Calculated properties

vacuum-separated HfO2 (101) slab containing 8 cation planes and constructed from the non-centrosymmetric orthorhombic structure (space group Pca2_1), polar axis ∥ c, 3 O_ads (peroxide)/36 Å² on each face by r2SCAN+rVV10 (remark: not checked against measurements; includes the effect of the field from its faces' net charge; the bare film is only metastable) → E_ads per O bound as peroxide (vs. bare film + O2, negative if favorable) 0.184 eV
amorphous In-Zn oxide (In:Zn = 2:1), O atom (bonded to 4 In at 2.10 to 2.26 Å), defect-free, quenched sample 3 by r2SCAN meta-GGA (remark: such values missed their lab check; a learned potential made the glass) → ¹⁷O NMR quadrupolar coupling parameter C_Q -1.69 MHz, asymmetry η_Q of the quadrupole coupling tensor 0.53
aqueous cleavage of the Ga-O bond of Ga(OH)2(H2O)-OIn(OH)2(H2O) (a cluster model of an oxide of In, Ga, Zn or Sn, such as IGZO or ITO) by H2O2 (keeping its O-O bond), 3 additional explicit H₂O, etchant at 1 mol L⁻¹, path starting with binding of the new group at the metal center by LC-ωPBE-D3(BJ)/SMD//B3LYP-D4 (remark: this method missed its lab check; the metal has fewer neighbors than in many solids, so may react far more easily than its film; the metal may hold too few waters; ωB97M-V's barriers on metals are below measured ones; forms with a further bridge, which can be much lower, were left out) → Gibbs energy of activation at 25 °C taken as the largest increase from the reactants or any preceding minimum 42.7 kJ mol⁻¹, log10 of the per-bond transition state theory rate in s⁻¹ at 25 °C in 1 M etchant 5.3
a-In–Ga–Zn–O with cation ratio In:Ga:Zn = 1:1:4, Ga atom (bonded to 5 O; 3.30 Å from the defect) at interstitial H (charge -1; as a hydroxyl; nearest metals Zn at 2.3 Å, Zn at 2.5 Å, Zn at 2.5 Å, Zn at 2.6 Å and Zn at 2.9 Å) by LAK on r2SCAN geometries (remark: such values missed their lab check; a learned potential made the glass; metals trap two of the electrons, and in HSE06 such forms are almost never as stable as charge +1; includes a lasting rearrangement of the glass) → nuclear quadrupole coupling constant C_Q of ⁷¹Ga 18.0 MHz
initial complex of ReCl5 with AlI3 on the gas-phase ligand-exchange pathway to ReCl4I + AlClI2, 2S+1 = 3 by r2SCAN-D4//ωB97X-D3(BJ) (remark: not checked against measurements; strong spin-orbit coupling is left out) → enthalpy relative to the separated reactants at 298 K -54.1 kJ mol⁻¹
(111) MgO/CaO superlattice in the rock-salt structure, 3/1 cation-layer stacking, stress-free, R-3m symmetry, a_pc ≤ b_pc ≤ c_pc by DFT (PBEsol) (remark: not checked against measurements) → cell length a 4.357 Å, b 4.357 Å, lattice parameter c 4.357 Å, volume per formula unit 20.68 Å3, maximum deviation of the cell angles from 90° 0.1 °
shorted capacitor of polar (Pca21) Hf0.5Zr0.5O2 (001) on Ti-ended TiN(111) and under Al(111), 8 cation planes thick, ordered alloy, rock-salt TiN and fcc Al strained to fit the film, abrupt single-domain model, polarization counted from cubic fluorite, polarized toward the top interface by r2SCAN+rVV10 (remark: not checked against measurements; the top electrode is strained by up to 6.9%; an electrode reconstructed) → internal electric field along the film normal (positive along the polarization) 4.0 MV/cm
monoclinic Ga2O3, Ti–O complex (Ti_Ga–O_i), charge +1, on the Ga site with 6 O at 1.94 to 2.07 Å and the O site with 3 Ga at 1.84 to 1.94 Å, atom: Ti with 7 O at 1.90 to 2.14 Å, part of the defect by r2SCAN ΔSCF (remark: such values missed their lab check, which had only other elements; less sure, as charge may have moved towards the hole) → Ti 2p core-level binding energy shift relative to substitutional Ti on the Ga site in charge state +1 -0.08 eV, core-hole screening contribution to the Ti 2p binding-energy shift with respect to substitutional Ti_Ga with charge +1 -0.14 eV
transport of a substitutional S atom with an accompanying vacancy on the Ru sublattice along the Σ3 (111)[1-10] symmetric tilt grain boundary of CsCl-prototype RuAl by RPBE (remark: not checked against measurements; the defect's lowest form includes an antisite, and might come apart; a path might leave an antisite behind) → lowest activation energy for migration along the boundary minus that in the bulk 0.24 eV, migration barrier in the easiest direction minus the bulk's, plus the segregation energy -1.17 eV
zinc-blende SiC, Al–Al complex (AlSi–AlSi), 3C polytype, charge -1, spin 1/2, about C2v symmetry, nucleus: C with 4 Si at 1.88 to 1.90 Å, 6.17 Å from the atom with the most spin, mean of 2 alike by HSE06 hybrid DFT → isotropic HFCC for ¹³C 4.10 MHz, ¹³C anisotropic hyperfine parameter b (A∥ = a + 2b) 2.52 MHz, atomic spin population (Voronoi partitioning) 0.022 electrons, PAW-sphere s spin population of the atom 0.001 electrons, PAW-sphere p spin population of the atom 0.014 electrons
reaction Ru(dmbd)(CO)3* → Ru(dmbd)(CO)2* + CO* on Ru(10-15) precovered with 5.9 CO per nm², 1.69 nm² cell, dmbd: 2,3-dimethylbutadiene by RPBE//rev-vdW-DF2 (remark: no saddle, and the path may rise further) → energy of the highest point on the proposed path relative to the adsorbed reactant 0.16 eV
TaTiN2 [No. 141], Zn incorporated on the Ta sublattice (ZnTa), alloy with ordered site occupancies by r2SCAN meta-GGA (remark: not checked against measurements) → dissolution energy of Zn with elemental bulk Zn and Ta as reference states 1.75 eV
single Mg adatom supported on a MoSe2 monolayer sheet by transition-state theory on PBEsol with r2SCAN+rVV10's prefactor (remark: the same calculation in r2SCAN+rVV10 missed its lab check on barriers; only a scale, as the barrier is under 3 kT) → site-to-site jump frequency per path along the easiest direction at 100 °C 2.4e+11 s⁻¹, site-to-site jump frequency per path along the easiest direction at 250 °C 5.4e+11 s⁻¹, site-to-site jump frequency per path along the easiest direction at 400 °C 8.5e+11 s⁻¹
bare Ta(110) surface, reaction Et* → CH2=CH2* + H* (ligand's decomposition on a metal; following C2H6 → Et* + H), 1.23 nm² surface cell by r2SCAN+rVV10 → ΔE_ZPE of activation -0.14 eV, zero-point vibrational contribution to the energy of reaction -0.12 eV
tetragonal (P42/nmc) ZrO2 with Ca on 3.12% of the cation sites and W on 3.12% of the cation sites, stress-free, one quasi-random Zr30CaWO64 cell by r2SCAN+rVV10 (remark: this method missed its lab check) → relative energy (polar Pca2_1 phase = 0) 12.0 meV per formula unit
B3 AlAs, Si–vacancy complex (SiAl–VAl), minimum-energy configuration at every charge state by HSE06 hybrid DFT (remark: not checked against measurements) → ΔE^f (q = -2, E_F = E_v, hydrostatic, ΔV/V_0 = -1.5%) -126 meV, ΔE^f (q = -2, E_F = E_v, hydrostatic, ΔV/V_0 = +1.5%) 104 meV, ΔE_f at -2% biaxial strain in the (001) plane, lowest-energy defect orientation, q = -2, E_F = E_VBM -356 meV, ΔE_f at +2% biaxial strain in the (001) plane, lowest-energy defect orientation, q = -2, E_F = E_VBM -158 meV, change in defect formation energy at -1% strain under uniaxial stress along [110] for charge state -2, most favorable orientation, Fermi level at the VBM -170 meV, change in defect formation energy at +1% strain under uniaxial stress along [110] for charge state -2, most favorable orientation, Fermi level at the VBM -39 meV
c-Si, Sb substitutional (SbSi), charge state +1 by r2SCAN + T-matrix (remark: not checked against measurements) → lowest phonon scattering resonance frequency (sharp or broad) from phase-shift analysis 2.8 THz
gaseous SbMe2(NCO), name: (isocyanato)dimethylantimony by G0W0@ωB97X-D3(BJ)//ωB97X-D3(BJ) → negative of the energy of occupied level 1 relative to vacuum, counted from the highest, degenerate levels grouped 9.2 eV
near-interface Ga_As in an Al2O3/GaAs(001) stack with an As-terminated GaAs surface, 9.4 Å into the GaAs from interface 2, the lower As-terminated (001) face of GaAs against Al2O3, at a site bonded to 4 Ga by HSE06 hybrid DFT (remark: one site in one model; one charge is only metastable; not converged with the cell's size; this method missed its lab check) → thermodynamic charge-state transition energy (+1/0) measured from the valence band top of amorphous Al2O3 3.69 eV, CTL (+1/0) depth below the a-Al2O3 CBM 1.75 eV
amorphous GeS2, reaction S-S + CH3OH → S-OCH3 + H-S of one molecule with one S-S bond, at one 2.05 Å bond picked as typical, with the attacked S bonded to 1 S and 1 Ge, and the leaving S to 1 S and 1 Ge at an angle of 93° to the bond by r2SCAN on r2SCAN+rVV10 geometries (remark: barely checked against measurements; a learned potential made the glass; probably about 0.2 eV too low, to judge by coupled cluster on molecules; the highest of 2 saddles) → E_TS (vs. free gas + empty glass) 2.52 eV, E_TS − E(lowest state of the molecule beside the bond) 2.49 eV
Ru2Al3 [I4/mmm], P migration by the interstitial mechanism, in the fastest direction, within the (001) plane, under 1 bar of P2, as if the solution stayed dilute and no compound formed by RPBE + harmonic transition-state theory on rescaled r2SCAN geometries and vibrations (remark: not checked against measurements) → common logarithm of the permeability coefficient in atoms per metre per second at 100 °C -22.3, common logarithm of the permeability coefficient in atoms per metre per second at 400 °C -4.7, common logarithm of the permeability coefficient in atoms per metre per second at 800 °C 3.5
reaction NH* → H* + N* on Al/Cu-terminated θ-CuAl2(101) by harmonic transition-state theory on rev-vdW-DF2 (remark: this method missed its lab check on barriers; the surface itself rearranges) → log10(k_rev/s⁻¹) at 300 °C, per site at unit coverages 2.2
Si36F8O68 model of FSG (SiOF) containing 7 atom % F, reaction Si-F + H2S → Si-SH + HF of one molecule with one Si-F bond, at one 1.58 Å bond picked for a low transition state and for a low product, with the attacked Si bonded to 1 F and 3 O, and the leaving F to 1 Si by r2SCAN+rVV10 (remark: the glass is a bond-switching model) → zero-point vibrational energy correction for the pre-reactive complex with respect to the separated molecule and glass 0.04 eV, zero-point energy (ZPE) contribution to the transition state energy, referenced to the isolated molecule and the empty glass -0.01 eV, vibrational zero-point term in the reaction energy (starting from the free molecule and the gas-free glass, ending with the by-product as free gas) 0.02 eV
Ga-Zn-O in the amorphous phase (Ga:Zn at. ratio 1:2), O atom (neighbours Ga at 1.86 Å (which has 4 O), Ga at 1.87 Å (4 O), Zn at 1.96 Å (4 O)), defect-free quenched configuration #5, spectral broadening 1 eV, measured ZnO peak used as the energy calibration standard by r2SCAN with a full core hole (remark: such values missed their lab check; a learned potential made the glass) → photon energy at which the O K-edge absorption cross section first reaches 0.25 Mb 532.55 eV, O K-edge XAS intensity-weighted average energy (IWAE, 528–548 eV) 538.77 eV, O K-edge NEXAFS peak position (1st of 2) 534.1 eV, energy of the 2nd of 2 peaks in the O K-edge XANES 538.4 eV